Computed values

At the DFT-r2SCAN level, Mg_Si-V_O in α-quartz SiO2 [P3221, No. 154] (in its lowest form at each charge) (remark: not checked against measurements) shows a lowest principal elastic dipole moment at charge 0 (positive sign: defect expands the lattice) of -5.8 eV, an intermediate eigenvalue of the elastic dipole tensor in charge state 0 (positive for lattice expansion) of 3.4 eV and a highest principal component of the elastic dipole tensor, P_max (charge state 0, positive for expansion of the host) of 8.3 eV.

According to LC-ωPBE-D3(BJ)/SMD//B3LYP-D4, the aqueous cleavage of the Si-O bond of Si(CH3)2(OH)-OH (a cluster model of a low-k organosilicate) by HF (3 further explicit waters, etchant at 1 mol/L, associative path) (remark: this method missed its lab check) has a Gibbs free energy of association of the separated reactants into the reactant complex at 25 °C of 21.1 kJ/mol, a first transition-state Gibbs energy referenced to infinitely separated reactants (silicon–fluorine bond formation and 3 hydrogen transfers, 25 °C) of 88.8 kJ/mol, a ΔG_IM relative to the sum of the isolated reactants (adduct intermediate, T = 25 °C) of 89.1 kJ/mol and a relative free energy of the product complex (PC) at 25 °C, with the sum of the isolated reactants set to zero of -0.4 kJ/mol.

At the detailed balance with unit sticking on rev-vdW-DF2 level, CH3CHNCH3* on Al-terminated θ-CuAl2(001) (remark: this method missed its lab check on binding energies) shows a desorption rate constant at 200 °C, log10(k/s⁻¹) of -3.9, a desorption rate constant at 300 °C, log10(k/s⁻¹) of -0.1 and a desorption rate constant at 400 °C, log10(k/s⁻¹) of 2.6.

At the r2SCAN+rVV10 level, a free-standing (111) film of 5 cation layers cut from polar orthorhombic (Pca21) HfO2 (polar axis c, with 1 H2O taken up on each face per 45 Å² cell) (remark: not checked against measurements) shows an average bond length of 2-fold coordinated O at the negative polar surface of 1.99 Å, a mean net atomic charge from Bader analysis for oxygen bonded to 2 cations on the face at the negative end of the polarisation of -1.26 e, an average bond length of 3-fold coordinated O at the negative polar surface of 2.12 Å, a mean net atomic charge from Bader analysis for oxygen bonded to 3 cations on the face at the negative end of the polarisation of -1.32 e, an average bond length of 4-fold coordinated O at the negative polar surface of 2.18 Å and a mean net atomic charge from Bader analysis for oxygen bonded to 4 cations on the face at the negative end of the polarisation of -1.33 e.